Calculated properties

Within DD-PBE0 on HSE06 geometries, Si substituting for Al in corundum (Al<sub>2</sub>O<sub>3</sub>) (charge 0, spin 1/2, about C3 symmetry, nucleus: Al with 6 O at 1.84 to 1.98 Å, 3.37 Å from the atom with the most spin, mean of 3 alike) (remark: this charge is never the stable one; the isotropic part lacks core polarization) is found to have an isotropic ²⁷Al hyperfine coupling a of 12.3 MHz and an axial ²⁷Al hyperfine coupling b (A∥ = a + 2b) of 0.90 MHz.
Mg substituting for Al in AlN (charge 0, spin 1/2, about C3v symmetry, nucleus: Al with 4 N at 1.89 to 1.90 Å, 4.24 Å from the atom with the most spin, mean of 6 alike) was studied in r2SCAN on HSE06 geometries (remark: the isotropic part lacks core polarization), where its isotropic ²⁷Al hyperfine coupling a equals -1.75 MHz and its axial ²⁷Al hyperfine coupling b (A∥ = a + 2b) equals 0.49 MHz.